DFT results

B2GP-PLYP-D3(BJ)//ωB97X-D3(BJ) run on gas-phase dissociative electron attachment e⁻ + WPhCl5 → WPhCl4⁻ + Cl (remark: not checked against measurements) finished: thermochemical threshold energy at 0 K = -0.87 eV
PBE0-D3(BJ)//ωB97X-D3(BJ) run on gas-phase electron-impact dissociative ionization e + TeI2 → TeI⁺ + I + 2e (remark: not checked against measurements) finished: thermochemical threshold energy at 0 K = 9.95 eV
CCSD(T)//ωB97X-D3(BJ) run on gaseous HfCl(OH), name: chloro(hydroxo)hafnium (remark: not checked against measurements; spin-contaminated) finished: anion vertical detachment energy = 0.91 eV
ωB97X-D3(BJ) run on gaseous POF, name: fluorooxophosphorus finished: Hirshfeld charge on the P atom = 0.45 e, Hirshfeld charge on the O atom = -0.32 e, Hirshfeld charge on the F atom = -0.13 e
ωB97M-V//ωB97X-D3(BJ) run on gas-phase dissociation Nb(NtBu)F⁺ → NbF⁺ + NtBu (remark: not checked against measurements) finished: dissociation energy at 0 K = 5.60 eV
PBE0-D3(BJ)/SMD//B3LYP-D4 run on transformation of CH3C(O)OOH plus GeH(GeH3)(SiH3)2 into CH3COOH plus GeH(GeH3)(SiH3)(OSiH3) under aqueous conditions, undissociated solutes at 1 mol L⁻¹ in pure water, no explicit solvent molecules (remark: checked against only a few measurements) finished: Gibbs energy of reaction at 25 °C = -392.3 kJ/mol
r²SCAN+rVV10//rev-vdW-DF2 run on the reaction CH3C(CH)CH2* → CH3C(CH)CH* + H* on W(110) (remark: not checked against measurements) finished: reaction energy (each species adsorbed separately) = -0.64 eV
rev-vdW-DF2 run on Si(111):H (1 H per topmost Si), ordered monolayer of the alkene C14H28 (Si-H* + R-CH=CH2 → Si-CH2CH2R*, R = dodecyl), 2-molecule cell, 3.13 molecules/nm² (remark: this kind of calculation missed its lab check) finished: monolayer thickness (from the uncoated surface's top atom to the molecules', not counting H) = 11.3 Å
DD-PBE0 run on H interstitial in amorphous In-Ga-Zn-O (In:Ga:Zn = 3:1:1), averaged over sites, Fermi level at EC, chemical potential from ½H2 (remark: a learned potential made the glass; not checked against measurements; some of its traps are shallow in r2SCAN, and may ionise in a larger cell) finished: formation energy (charge -1) = 0.58 eV
RPBE//r²SCAN+rVV10 run on gaseous GaF2(NMe2) (remark: only r2SCAN+rVV10 has a lab check's verdict) finished: dimerisation energy (per dimer, negative if bound) = -1.77 eV
r²SCAN run on zinc-blende BN, H substitutional on N finished: unpaired electrons (charge +2) = 0.0, unpaired electrons (charge +1) = 1, unpaired electrons (charge 0) = 0.0, unpaired electrons (charge -2) = 0.0, local moment on the H atom (charge +1, in its PAW sphere) = 0.05 μB
LAK on r²SCAN geometries run on amorphous InZnO_x (In/Zn = 1/3), Zn atom (bonded to 4 O; 3.82 Å from the defect) at an O vacancy holding two H (charge 0; as two H on metals; the missing O was bonded to 2 In and 2 Zn; nearest metals Zn at 1.9 Å, Zn at 2.3 Å, In at 2.4 Å, In at 2.6 Å and Zn at 2.7 Å) (remark: such values missed their lab check; a learned potential made the glass; includes a lasting rearrangement of the glass) finished: quadrupole coupling C_Q of ⁶⁷Zn = 16.9 MHz
ωB97M-V without VV10//ωB97X-D3(BJ) run on gaseous ZrCl3(OiPr), name: trichloro(isopropoxo)zirconium finished: dipole moment = 3.88 D
r²SCAN run on amorphous GaZnO_x (Ga/Zn = 2/1), Ga atom (bonded to 4 O; 3.20 Å from the defect) at an O vacancy holding one H (charge +1; as H on metal; the missing O was bonded to 3 Ga; nearest metals Ga at 1.8 Å, Ga at 2.0 Å, Ga at 2.3 Å, Zn at 3.2 Å and Ga at 3.3 Å) (remark: not checked against measurements; a learned potential made the glass; without the cell's charged background, about 0.2 eV higher per unit of positive charge; with the core hole its sign may differ) finished: initial-state Ga 1s binding-energy shift (relative to its element's mean in the defect-free film) = 0.05 eV, initial-state Ga 1s binding-energy shift (relative to the same atom without the defect) = 0.03 eV
r²SCAN run on amorphous 1:1:4 indium-gallium-zinc oxide, O atom (neighbours Ga at 1.85 Å (which has 3 O), Zn at 1.92 Å (4 O), In at 2.14 Å (6 O); 3.21 Å from the defect) at an O vacancy (charge +1; the missing O was bonded to 1 Ga and 2 Zn; nearest metals Zn at 1.8 Å, Ga at 1.9 Å, Zn at 2.3 Å, Zn at 3.5 Å and Zn at 3.6 Å) (remark: not checked against measurements; a learned potential made the glass; this form is never the stable one in HSE06) finished: isotropic ¹⁷O hyperfine coupling = -23.6 MHz, principal ¹⁷O hyperfine value (smallest in size) = -13.0 MHz, principal ¹⁷O hyperfine value (middle in size) = -13.1 MHz, principal ¹⁷O hyperfine value (largest in size) = -44.8 MHz
r²SCAN run on 4H-SiC (P6_3mc), Cl substitutional on C complexed with N at an interstitial site, 4H polytype, charge 0, Cs symmetry, further mode above the host's phonon bands: the only one, largest on a C with 4 Si as neighbours finished: harmonic wavenumber = 1050 cm-1
rev-vdW-DF2 run on elementary step 1,3-cyclohexadiene* → cyclo[CH2CHCHCHCHCH]* + H* over Mo(111), chd: 1,3-cyclohexadiene (remark: this method missed its lab check) finished: activation barrier from the adsorbed reactant = 0.27 eV, energy of the transition state relative to the gas-phase reactant = -2.21 eV
r²SCAN on r²SCAN+rVV10 geometries run on hydrogenated amorphous silicon carbon nitride (SiCN:H) with 39 at.% H (model composition Si36N22C28H54), reaction Si-CH3 + HCl → Si-Cl + CH4 of one molecule with one Si-CH3 bond, at the bond site of the lowest-energy saddle point identified (remark: barely checked against measurements; the glass is a bond-switching model; probably about 0.2 eV too low, to judge by coupled cluster on molecules; a higher saddle may lie on the way) finished: activation barrier (from the molecule's lowest state beside the bond) = 0.86 eV
harmonic transition-state theory on optB88-vdW//rev-vdW-DF2 run on reaction Ru(CH2CHCH2)2(cod)* + O* → Ru(CH2CHCH2)2* + cyclo[CH(O)CH2CH2CHCHCH2CH2CH]* on Ru(0001), cod: 1,5-cyclooctadiene (remark: the same calculation in rev-vdW-DF2 missed its lab check on barriers; only an estimate, as no saddle converged) finished: log10 of the forward rate constant in s⁻¹ (200 °C, per site at unit coverages) = -4.2, log10 of the forward rate constant in s⁻¹ (300 °C, per site at unit coverages) = -0.7, log10 of the forward rate constant in s⁻¹ (400 °C, per site at unit coverages) = 1.7, log10 of the backward rate constant in s⁻¹ (300 °C, per site at unit coverages) = -12.2
LDA on r²SCAN+rVV10 geometries run on isolated GaN(0001) slab of 7 cation planes built from the P6_3mc wurtzite phase, pristine surface (remark: not checked against measurements; unsure, as the film's gap is nearly or fully closed in r2SCAN+rVV10) finished: vacuum level at the polarization's positive face minus that at its negative face = -2.27 eV
optB88-vdW//rev-vdW-DF2 run on HCO* → CO* + H* on Co/Si-terminated CoSi2(110) (remark: the same calculation in rev-vdW-DF2 missed its lab check; the saddle is mainly another motion than the bond's breaking) finished: activation barrier from the adsorbed reactant = 0.79 eV
ωB97X-D3(BJ) run on gaseous Al(NH2)2⁺, singlet, cation of: diamidoaluminium finished: zero-point energy = 1.392 eV, lowest harmonic wavenumber = 170 cm-1, highest harmonic wavenumber = 3662 cm-1
GGA-PBEsol run on Cu at the coincidence interface of Rh(111) with Ti-terminated TiN(111), one solute atom per 1.00 nm², matched at 16:13 surface cells, rotated by 13.9°, TiN strained by -0.4% and -0.4% (remark: not checked against measurements; an idealized interface, with no sites tried inside the TiN) finished: segregation energy from a substitutional site in bulk Rh (negative if bound) (most stable site) = -0.18 eV
scalar-relativistic Hartree-Fock run on free pair of neutral zinc and thallium atoms, lowest electronic state found, relative to the separated-atom limit (remark: not checked against measurements) finished: interaction energy (0.35 Å apart) = 8466.5 eV, interaction energy (0.4 Å apart) = 5808.2 eV, interaction energy (0.45 Å apart) = 4111.0 eV, interaction energy (0.5 Å apart) = 2953.6 eV, interaction energy (0.6 Å apart) = 1555.0 eV, interaction energy (0.7 Å apart) = 870.9 eV